Simulation summary

amorphous gallium-zinc oxide (1:5 Ga:Zn), Zn atom (bonded to 4 O at 1.95 to 2.09 Å) (the lower in coupling of 2 such), quenched structure 6, no defects
functional: LAK on r²SCAN geometries
remark: such values missed their lab check; a learned potential made the glass
quadrupole coupling C_Q of ⁶⁷Zn: 35.5 MHz

an intermediate of the gas-phase protolysis MoCp2Cl2 + N2H4 → Mo(NH2NH)Cp2Cl + HCl, singlet, whose only reacting bonds are the old H-N and the new Mo-N
functional: ωB97X-D3(BJ)
H-Cl distance (bond that the reaction forms): 1.96 Å
H-Cl Mayer bond order (bond that the reaction forms): 0.34

m-HfO2, nearest-neighbor Si_Hf–F_O pair, charge 0, spin 1/2, on the O site with 3 Hf at a mean 2.08 Å, about C1 symmetry, nucleus: O with 1 Si at 1.72 Å and 2 Hf at 2.12 to 2.13 Å, 1.72 Å from the atom with the most spin
functional: DD-PBE0 on HSE06 geometries
isotropic ¹⁷O hyperfine coupling a: -34.3 MHz
axial ¹⁷O hyperfine coupling b (A∥ = a + 2b): -8.15 MHz
net spin on the atom (in its Voronoi cell): 0.049 electrons

TiB2 [P6/mmm, No. 191], Re in solid solution, rich limits from the elemental reference phases or the onset of spontaneous vacancy formation, neglecting secondary compound phases
functional: PBEsol on r²SCAN geometries
remark: the same calculation in r2SCAN missed its lab check; may not be converged with the cell's size; this route is in doubt
equilibrium activation energy of diffusion by Ti vacancies, from its most stable site (Ti-rich): 12.10 eV
equilibrium activation energy of diffusion by Ti vacancies, from its most stable site (B-rich): 8.72 eV